Simulation summary

Within HSE06, the sodium gallium silicide NaGaSi in P63/mmc is found to have a formation energy from the elements of -0.08 eV atom⁻¹. Within LDA, GeSiSn in P3m1 (+2% biaxial strain in the (0001) plane, other dimensions held) is found to have a DOS within ~0.2 eV of E_F of 0.052 states/eV per atom. Within PBEsol, PbGe2Te3 in Cm (remark: without LO-TO splitting) is found to have a highest Γ-point phonon frequency of 138 1/cm. N2NaSb in R-3m was studied in PBEsol (remark: without LO-TO splitting), where its highest Γ-point phonon frequency equals 571 1/cm.